1. ZrTiO4 (P4/nbm): PBE a 5.127 angstrom, c 4.908 angstrom, density ρ 5.227 g/cm³, average nearest-neighbor distance 1.930 angstrom [expt.: ZrTiO4 (orthorhombic, Pbcn): density = 5.06 g/cm³]
2. YSr3Si8 (R32): PBE density of electronic states g(E) within roughly 0.4 eV on either side of the Fermi level 0.360 states/eV per atom
3. AlTaO4 (C2/m), -3.6% biaxial strain in the (001) plane, other dimensions held: PBE calculated band gap 4.33 eV
4. HfGeO4 (I41md): MACE-MPA-0 (machine-learned potential) G_VRH 92.66 GPa, Hill-averaged Young's modulus 238.3 GPa, elastic stiffness c11 356.1 GPa, elastic stiffness c12 20.34 GPa, elastic stiffness c13 135.3 GPa, elastic stiffness c33 423.8 GPa
5. EuSrHfZrO6 (F-43m), at 4 GPa: MACE-MPA-0+D3(BJ) (machine-learned potential) V/N 13.9 Å3/atom
6. B2 IrAl (Pm-3m), at 2.5 GPa: SCAN density of electronic states g(E) within roughly 0.2 eV on either side of the Fermi level 0.208 states/eV per atom, average electron speed at the Fermi level 4.770 10⁵ m/s
7. SnSi5 (P3m1), +0.5% biaxial strain parallel to (0001): PBE V/N 22.9 Å3/atom
8. MnNBr (P-6m2): r2SCAN (remark: not the ground state) net magnetic moment μ 1.33 Bohr magnetons per atom